Computed values

PBE0-D3(BJ)/SMD//B3LYP-D4 gives the aqueous cleavage of the Si-O bond of Si(C2H5)(OH)2-OSiH3 (a cluster model of a low-k film or a silane's monolayer) by H3PO4 (3 further explicit waters, etchant at 1 mol/L, associative path) (remark: this method missed its lab check) a Gibbs energy of activation at 25 °C taken as the largest increase from the reactants or any preceding minimum of 77.5 kJ mol⁻¹ and a log₁₀(k_TST/s⁻¹) per bond (25 °C, [etchant] = 1 M) of -0.8.
ωB97M-V//ωB97X-D3(BJ) predicts that the gas-phase reaction MoO2Br2 + Si(NH2)4 → MoO2(NHSi(NH2)3)Br + HBr (second reactant: a molecular model of an amino group; surface modeled: silicon nitride) (remark: not checked against measurements; the saddle lies below the separated products; another of the model's groups binds in the highest saddle, which may lie too low) has an activation enthalpy ΔH‡ at 298 K for the singlet pathway from isolated reactants of -7.1 kJ mol⁻¹.
HSE06 on r²SCAN geometries predicts that an O atom (bonded to 2 In and 2 Zn; 3.48 Å from the defect) at interstitial H (charge -1; as H on metal; nearest metals In at 1.8 Å, In at 2.0 Å, In at 3.3 Å, Zn at 3.4 Å and Ga at 3.4 Å) in a-InGaZnO4 (low density, 5.53 g/cc) (remark: such values missed their lab check; a learned potential made the glass; usually not the lowest form at this charge) has an oxygen-17 quadrupolar coupling C_Q of 3.67 MHz.
HSE06 ΔSCF on r²SCAN geometries predicts that a substitutional Ta impurity at the Ge site (Ta_Ge) in rutile germanium oxide [P42/mnm, No. 136] (charge +1, atom: Ge with 6 O at 1.85 to 1.91 Å, 2.9 Å from the defect) (remark: such values missed their lab check) has a binding-energy shift of the Ge 2p photoemission peak from its position in the defect-free material of 0.41 eV.
LAK on r²SCAN geometries predicts that a Zn atom (bonded to 4 O; 2.55 Å from the defect) at interstitial H (charge -1; as H on metal; nearest metals Ga at 1.6 Å, Zn at 1.9 Å, Zn at 2.6 Å, Ga at 2.7 Å and Ga at 3.1 Å) in a-InGaZnO (In:Ga:Zn = 1:3:6) (remark: such values missed their lab check; a learned potential made the glass; usually not the lowest form at this charge) has a ⁶⁷Zn quadrupole coupling constant (C_Q) of -17.9 MHz.
r²SCAN+rVV10 gives the etch step (*Si)2(*SiH)SiBr + H2O(g) → (*Si)2SiBr(OH) + *SiH2 (H2O breaking the Si-Si dimer bond) on Si(100)-2×1 with the dangling bond of every dimer atom saturated by one H (1.18 nm² cell) a zero-point energy term ΔZPE in the reaction barrier from the adsorbed state of -0.07 eV, a zero-point energy correction to the TS energy with respect to the isolated reactants of -0.02 eV, a zero-point energy term in the adsorption energy of the pre-reaction complex of 0.05 eV and a ZPE correction to ΔE_rxn (product relative to separated reactants) of 0.02 eV.
ωB97M-V/C-PCM//B3LYP-D4 with no outer waters gives the aqueous equilibrium [CoCl2(H2O)4]⁺ + Cl⁻ ⇌ [CoCl3(H2O)3] + H2O (remark: the same calculation in ωB97M-V/SMD missed its lab check; a closed shell was kept, though an open one is lower) a log10 of the stability constant at 25 °C of 8.4.
r2SCAN predicts that an extra Mo atom in amorphous Ga2O3 (charge 0, mean over cells' lowest sites) (remark: this method missed its lab check; a learned potential made the glass; charge or spin leaves the guest in some cells) has a dNN of Mo of 1.92 angstrom.
PBEsol gives antipolar orthorhombic Hf0.5Zr0.5O2 (Pbca) with 12.5 cat.% Y, 6.25 cat.% Ge and charge-compensating oxygen vacancies (3.12% of O sites) (stress-free, one quasi-random Hf13Zr13Y4Ge2O62 cell) (remark: not checked against measurements) an energy relative to the polar o-phase (Pca2_1) of 3.8 meV per formula unit.
HISS gives Ti_In point defect close to the interface of amorphous Al2O3 on amorphous In3GaZn2O8 (2.3 Å into the amorphous In3GaZn2O8 from interface 1) (remark: one site in one model; shallow levels aren't counted) a stable defect charge from VBM to CBM of amorphous In3GaZn2O8 of 1 e.
PBEsol on rescaled r²SCAN geometries gives a free-standing (001) slab, 1.67 nm thick, of NiSi (nickel monosilicide) [Pnma, No. 62] (24 atomic layers, both faces Si-terminated and cut 0.59 Å above the next Ni layer) (remark: this method missed its lab check on elements' work functions) a workfunction ϕ of 4.54 eV.
ωB97M-V//ωB97X-D3(BJ) predicts that the gas-phase reaction e + CH2FCN → CN⁺ + CH2F + 2e (parent molecule: fluoroacetonitrile) has a minimum energy thermochemically required for the reaction at 0 K of 19.06 eV.
r²SCAN-D4//ωB97X-D3(BJ) predicts that the gas-phase ion-pair formation e⁻ + Ni(CO) → Ni⁻ + CO⁺ + e⁻ (remark: not checked against measurements; the double hybrid and the other functionals disagree) has a minimum energy thermochemically required for the reaction at 0 K of 14.89 eV.
rev-vdW-DF2 predicts that the reaction AlCl2F* → AlClF* + Cl* on Al-terminated γ-TiAl(110) (remark: this method missed its lab check) has an energy barrier for the surface reaction from the adsorbed initial state of 0.32 eV and a saddle-point energy with respect to the gaseous reactant of -1.79 eV.
rev-vdW-DF2 predicts that the splitting of surface-bound Mo(N(CH3)2)4 into the adsorbates Mo(CH3NCH2)(N(CH3)2)3 and H on the (110) face of molybdenum carrying 11.4 preadsorbed silicon atoms per nm² (1.75 nm² cell) (remark: this method missed its lab check on clean surfaces' barriers; includes a transfer of charge that depends on the cell, and is probably overstated) has an energy barrier for the surface reaction from the adsorbed initial state of 0.52 eV.
LAK on r²SCAN geometries predicts that 4H-SiC (space group P6₃mc) in which Al replaces 2.08% of the Si atoms (1.0×10²¹ cm⁻³) (periodic array of neutral dopants, site beside 4 C (hexagonal), at the undoped r2SCAN lattice, site symmetry 3m, no spin-orbit coupling) (remark: the same calculation in HSE06 missed its lab check; another form is close in energy, and other methods may prefer it) has a calculated band-gap change ΔEg for jellium hole doping of the pure host to the same carrier concentration of 0.026 eV, an optical mass of the pristine host at the same hole density with compensating jellium of 1.07 m₀ and an unscreened ħω_p (undoped host, same hole concentration in jellium) of 1.14 eV.
r²SCAN+rVV10 gives HF on clean TiC(100) (coverage 0.82 per nm², reacted: split into F (on Ti) and H (on C), 1 F-H bond opened) (remark: this method missed its lab check; other products may be lower) an energy of reactive adsorption from the gas phase, negative for exothermic adsorption of -1.71 eV.
CCSD(T)//ωB97X-D3(BJ) predicts that gaseous CHFClBr (name: bromochlorofluoromethane) has a first vertical ionization energy of 11.14 eV and an adiabatic IE of 10.80 eV.
LAK on r²SCAN geometries predicts that an In atom (bonded to 6 O at 2.14 to 2.27 Å) in a-InGaZnO (In:Ga:Zn = 3:1:2) (defect-free, quenched sample 1) (remark: such values missed their lab check, which had only other elements; a learned potential made the glass) has an indium-115 quadrupolar coupling C_Q of 111 MHz.
CCSD(T)//ωB97X-D3(BJ) predicts that the gas-phase dissociative ionization e⁻ + In(vinyl)2 → In(vinyl)⁺ + C2H3 + 2 e⁻ (remark: not checked against measurements) has a minimum energy thermochemically required for the reaction at 0 K of 8.91 eV.
ωB97M-V//ωB97X-D3(BJ) predicts that the gas-phase fragmentation of RhOBr⁺ to O⁺ and neutral RhBr (remark: not checked against measurements; a ground state's spin is unsure) has a dissociation energy at 0 K of 7.46 eV.
r2SCAN predicts that a free-standing 0.72 nm thick (110) film of Al3Sc [Pm-3m] (5 atomic layers, both faces Al-terminated, with 4.2 F atoms/nm² adsorbed in an ordered layer on the top face) (remark: not checked against measurements) has a surface binding energy per adsorbed F atom with respect to ½ F2 (negative if favourable, not ZPE-corrected) of -4.81 eV.
r2SCAN predicts that the Cu vacancy on Al-terminated C2/m CuAl(110) (ideal cut, lowest-energy termination, cell with β = 125°) (remark: not checked against measurements; its lowest form is Al vacancy plus Al on Cu's site; a lower form of the defect may exist; may depend on the cell's size; this ideal face wouldn't be stable in equilibrium) has a 300 °C effective formation energy referred to the bulk crystal at stoichiometry of -0.16 eV.
HSE06 (relaxed in HSE06) predicts that an O vacancy holding two H in amorphous In-Ga-Zn oxide (In:Ga:Zn = 3:2:1) (remark: a learned potential made the glass; not checked against measurements; in r2SCAN it would probably ionise first at some sites; a larger cell would probably lower r2SCAN's barrier at some sites) has a site-to-site SD of min. single-hop barrier (2 metal-bound H → H2, charge 0) of 0.21 eV.